Simulation summary

Q: What does GFN1-xTB (tight binding) give for Al2GaPAs2 [Imm2]?
A: The volume is 22.0 Å³ per atom.

Q: What does r2SCAN give for TaNbAsP [Cm]?
A: The volume is 16.7 Å³ per atom.

Task: estimate the SevenNet-0 (machine-learned potential) result for TiNb [Cmmm].
Answer: volume 17.7 Å³ per atom

Q: What does SevenNet-0 (machine-learned potential) give for Li4TaBiNb2O12 [C2]?
A: The volume is 12.9 Å³ per atom.

Task: estimate the SevenNet-0+D3(BJ) (machine-learned potential) result for SiGe3O8 [P2].
Answer: volume 8.9 Å³ per atom

Q: What does MACE-MPA-0 (machine-learned potential) give for SnPt3S3Se3Te2 [Pm] (remark: doubtful: it relaxed to a cell whose proportions differ from the given one's by over 8%)?
A: The volume is 25.5 Å³ per atom.

Q: What does r2SCAN give for CaMg3H8 [Immm]?
A: The volume is 11.3 Å³ per atom.

Task: estimate the PBE result for PbGeSi4C4Sn2 [Cm].
Answer: volume 17.9 Å³ per atom

Q: What does PET-OMAD-S (machine-learned potential) give for Hg3ZnSeSTe2 [Cm]?
A: The volume is 28.9 Å³ per atom.

Q: What does SevenNet-0 (machine-learned potential) give for FeCoPd4 [Cm]?
A: The volume is 14.2 Å³ per atom.

Task: estimate the PBE result for CuAu-ordered Ga2AsP.
Answer: volume 22.2 Å³ per atom

Task: estimate the PET-MAD-S 1.6 (machine-learned potential) result for HfSiC2 [R3m].
Answer: volume 13.1 Å³ per atom

Task: estimate the rigid-ion Morse (force field) result for SnGe3O8 [C2/m].
Answer: volume 10.0 Å³ per atom

Task: estimate the r2SCAN+rVV10 result for SnGeO4 [Cmmm].
Answer: volume 10.6 Å³ per atom

Task: estimate the PBEsol result for InGaSb2 [C222].
Answer: volume 24.8 Å³ per atom

Task: estimate the PBE result for Zr2GeSiO8 [I-4].
Answer: volume 10.5 Å³ per atom